Calculated properties

HSE06 predicts that the (100) face of marcasite-type iron diselenide (Se-terminated, with Fe beneath, from the bulk band edges) has an electron affinity of 4.43 eV.